Calculations on trigonal Mn₂GeI₆ (P3̄1m, No. 162) with SCAN+rVV10 (remark: not the ground state; doubtful: it includes the strain energy of another functional's geometry) yield an energy of formation of -0.84 eV per atom.
With r2SCAN+D4, we obtain for Hg3Zn2SeTe4 (Imm2) (remark: doubtful: it includes the strain energy of another functional's geometry) an energy of formation of -0.34 eV per atom.
With DFT (r2SCAN), we obtain for HfV2O6 (C2/m) an energy of formation of -2.96 eV per atom.
Calculations on monoclinic K₂IrBr₆ (C2/m, No. 12) with DFT-PBEsol yield an energy of formation of -1.08 eV per atom.
Calculations on tetragonal Nb₈Rh (I4/mmm, No. 139) with r2SCAN+rVV10 yield an energy of formation of -0.16 eV per atom.
Calculations on tetragonal MgBeSe₂ (I4̄2d, No. 122) with r2SCAN+D3(BJ) (remark: doubtful: it includes the strain energy of another functional's geometry) yield an energy of formation of -1.16 eV per atom.
Calculations on monoclinic GeSbTe₃ (P2₁/m, No. 11) with hybrid DFT (HSE06) (remark: doubtful: it includes the strain energy of another functional's geometry) yield an energy of formation of -0.05 eV per atom.
Calculations on Ta3Nb2N5 (P-6m2) with hybrid DFT (HSE06) yield an energy of formation of -1.29 eV per atom.
With DFT (r2SCAN), we obtain for trigonal Ti₆AlSn (P3̄m1, No. 164) an energy of formation of -0.32 eV per atom.
Calculations on tetragonal ordered Zr₀.₅Ti₀.₅Fe (P4/mmm, No. 123) with r2SCAN-L (remark: doubtful: it includes the strain energy of another functional's geometry) yield an energy of formation of -0.21 eV per atom.
Calculations on Mg2SeTe (R3m) with PET-OMat-S (machine-learned potential) yield an energy of formation of -1.04 eV per atom.
With DFT-PBEsol, we obtain for monoclinic Tl₃In₂I₅ (C2/m, No. 12) an energy of formation of -0.66 eV per atom.